| Formula | Case | Theory | Remark | Result |
|---|---|---|---|---|
| a-WO3 surface (4.1 OH nm⁻²) representing the native oxide of tungsten | reaction O-H* + MoO2(acac)2 → O-MoO2(acac)* + Hacac (MoO2(acac)2 = bis(acetylacetonato)dioxomolybdenum), 1.46 nm² cell | HSE06-D3(BJ)//r2SCAN+rVV10 | not checked against measurements; one patch of a glass that a learned potential made | reaction energy (from the separated reactants to the separated products) -0.97 eV |
| cyclo[CCCH2CH2CCHCH2CH2]* → cyclo[CCCH2CH2CHCCH2CH]* + H* on Ir(211) | - | optB88-vdW//rev-vdW-DF2 | not checked against measurements | reaction energy (each species adsorbed separately) -0.19 eV |
| step SiH3N(C(CH3)(NCH(CH3)2))(CH(CH3)2)(ad) → SiH2N(C(CH3)(NCH(CH3)2))(CH(CH3)2)(ad) + H(ad) at the Ni-terminated (100) face of δ-phase Ni2Si (axis convention b < a < c) | - | r2SCAN+rVV10//rev-vdW-DF2 | not checked against measurements | reaction energy (each species adsorbed separately) -0.49 eV |
| bond scission of adsorbed SiClCH3 that gives SiCH3* and Cl* on molybdenum (110) | - | RPBE//rev-vdW-DF2 | not checked against measurements | reaction energy (each species adsorbed separately) -1.55 eV |
| the reaction Ni(CH3N(CH3)CH2CHN(CH3)CH3)* → Ni* + CH3N(CH3)CH2CHN(CH3)CH3* on Si-terminated NiSi2(111) | - | optB88-vdW//rev-vdW-DF2 | this method puts whole depositions too far uphill | reaction energy (each species adsorbed separately) 0.24 eV |
| clean (110) surface of tungsten | reaction C2H5O* → C2H5* + O* at a full inhibitor layer of ethanol (bound by EtOH → C2H5O* + ½ H2; 6.7 per nm²), 1.48 nm² cell | rev-vdW-DF2//r2SCAN+rVV10 | r2SCAN+rVV10 missed its lab check on layers' densities and losses; the products may lie far above their lowest places | reaction energy (to the adsorbed products) -1.13 eV |
| clean Ge(001)-2×1 | reaction As (second layer) + Ge (top layer) → As (top layer) + Ge (second layer) (direct exchange between the top two layers; the two bonded atoms swap places directly, with no adatom or vacancy to help), 2.56 nm² cell | RPBE//r2SCAN+rVV10 | not checked against measurements | reaction energy -0.43 eV |
| reaction Co(CH3CH(CH2)NC(CH3)NCH(CH3)CH3)(iPr-amd)* → Co(iPr-amd)* + CH3CH(CH2)NC(CH3)NCH(CH3)CH3* on Co/Si-terminated CoSi(100) | iPr-amd: N,N'-diisopropylacetamidinate | r2SCAN+rVV10//rev-vdW-DF2 | this method puts whole depositions too far uphill; the energy of spin polarization is rev-vdW-DF2's; the slab's lower magnetic state isn't used | reaction energy (each species adsorbed separately) -0.58 eV |
| SiBCN glass (H atomic fraction 8%, model stoichiometry Si28B24N54C8H10) | reaction Si-C + H2O → Si-OH + H-C of one molecule with one Si-C bond, lowest found in a search over such bonds | r2SCAN+rVV10 | this method missed its lab check on reaction energies; the glass is a bond-switching model; this glass's gap and easiest reactions may be those of defects | reaction energy (from the free gas and the empty glass, negative if favourable) -1.57 eV |
| reaction Ti(CH3NCH2)(N(CH3)2)2(Cp)* → Ti(N(CH3)2)2(Cp)* + CH3NCH2* on Si-terminated C54-TiSi2(111) | - | rev-vdW-DF2 | this method puts whole depositions too far uphill | reaction energy (each species adsorbed separately) -1.05 eV |
| elementary step CH3C(CH)CH2* → CH2C(CH)CH2* + H* at the Al/Ir-terminated (110) surface of IrAl | - | rev-vdW-DF2 | not checked against measurements | reaction energy (each species adsorbed separately) 0.30 eV |
| amorphous TiO2 film surface with an areal OH density of 4.1/nm² | reaction O-H* + MoCl5 → O-MoCl4* + HCl at a full inhibitor layer of trimethoxy(propyl)silane (bound by Si(nPr)(OMe)3 + H* → SiC5H13O2* + CH4O; 2.0 per nm²), 1.46 nm² cell | rev-vdW-DF2//r2SCAN+rVV10 | not checked against measurements; one patch of a glass that a learned potential made; the separated products may be too high | reaction energy (from the separated reactants to the separated products) 0.15 eV |
| clean (0001) surface of ruthenium | reaction [C2H3O2]* + Ru(cymene)(chd) → [C2H3O2]Ru(cymene)* + chd (Ru(cymene)(chd) = (1,3-cyclohexadiene)(p-cymene)ruthenium) at a full inhibitor layer of acetic acid (bound by AcOH → C2H3O2* + ½ H2; 7.6 per nm²), 1.57 nm² cell | rev-vdW-DF2//r2SCAN+rVV10 | not checked against measurements; a spectator ligand has slipped on or left its metal | reaction energy (from the separated reactants to the separated products) 2.98 eV |
| conversion of surface-bound cyclo[CH(O)CHCHCHCHCHCHCH] to cyclo[C(O)CHCHCHCHCHCHCH] by O adatoms, with OH* as co-product, on Cu(111) | - | optB88-vdW//rev-vdW-DF2 | not checked against measurements | reaction energy (each species adsorbed separately) -1.05 eV |
| amorphous SiO2 film surface with an areal OH density of 4.1/nm² | reaction O-H* + MoOCl4 → O-MoCl4(OH)*, 1.45 nm² cell | optB88-vdW//r2SCAN+rVV10 | not checked against measurements; one patch of a glass that a learned potential made; the product is barely a minimum; the slab has a lower form | reaction energy (from the separated reactants to the adsorbed products) -0.20 eV |
| Pt–I bond breaking in PtI* to yield Pt* and I* on Si-terminated PtSi(011) (crystal axes b < a < c) | - | r2SCAN+rVV10//rev-vdW-DF2 | this method puts whole depositions too far uphill | reaction energy (each species adsorbed separately) 0.14 eV |